- MoSi2(110)/MgTiO3(0001) Schottky contact: r2SCAN+rVV10 with HSE06 band edges (remark: this method failed a lab check: a barrier's change between two metals on one substrate) electron barrier 1.71 eV, hole barrier 3.55 eV